Simulation summary

Compound, Space group, Method, Result
Cu₂BiBa₂S₅, "C2/m, no. 12", DFT (r2SCAN), mean Bader effective charge QB of Ba 1.49 e; mean Bader effective charge QB of Bi 1.40 e; mean Bader effective charge QB of Cu 0.55 e; mean Bader effective charge QB of S -1.09 e
RuKIO₆, "P312, no. 149", DFT (r2SCAN), mean Bader effective charge QB of K 0.91 e; mean Bader effective charge QB of Ru 1.93 e; mean Bader effective charge QB of I 3.40 e; mean Bader effective charge QB of O -1.04 e
Ga₃RuSr₂, "P6₃/mmc, no. 194", DFT (r2SCAN), mean Bader effective charge QB of Sr 1.27 e; mean Bader effective charge QB of Ru -1.05 e; mean Bader effective charge QB of Ga -0.50 e
CrMnLaO₆, "P3̄1c, no. 163", r²SCAN+U, mean Bader effective charge QB of La 2.31 e; mean Bader effective charge QB of Mn 2.03 e; mean Bader effective charge QB of Cr 2.20 e; mean Bader effective charge QB of O -1.09 e
WPt9Zn2, P4/mmm, DFT (r2SCAN), mean Bader effective charge QB of W 1.46 e; mean Bader effective charge QB of Pt -0.33 e; mean Bader effective charge QB of Zn 0.77 e
YbO₃H₃, "R3̄, no. 148", DFT (r2SCAN), mean Bader effective charge QB of Yb 2.23 e; mean Bader effective charge QB of O -1.35 e; mean Bader effective charge QB of H 0.60 e
RbVO₂(SO₄)·3H₂O, "P2₁, no. 4", DFT (r2SCAN), mean Bader effective charge QB of Rb 0.91 e; mean Bader effective charge QB of V 2.30 e; mean Bader effective charge QB of H 0.63 e; mean Bader effective charge QB of S 4.08 e; mean Bader effective charge QB of O -1.23 e
Pd8Al2Si, C2/m, DFT (r2SCAN), mean Bader effective charge QB of Pd -0.61 e; mean Bader effective charge QB of Al 1.94 e; mean Bader effective charge QB of Si 1.01 e
Ni2VGa, P4/mmm, DFT (r2SCAN), mean Bader effective charge QB of Ni -0.62 e; mean Bader effective charge QB of V 0.97 e; mean Bader effective charge QB of Ga 0.28 e
anti-PbCl2-type rubidium telluride, -, r²SCAN+rVV10, mean Bader effective charge QB of Rb 0.75 e; mean Bader effective charge QB of Te -1.50 e
Sn₂Lu, "Cmcm, no. 63", DFT (r2SCAN), mean Bader effective charge QB of Lu 1.48 e; mean Bader effective charge QB of Sn -0.74 e
Pb₃Zn₃PoO₁₄P₂, "P321, no. 150", DFT (r2SCAN), mean Bader effective charge QB of Pb 1.51 e; mean Bader effective charge QB of Zn 1.38 e; mean Bader effective charge QB of P 3.85 e; mean Bader effective charge QB of Po 3.01 e; mean Bader effective charge QB of O -1.38 e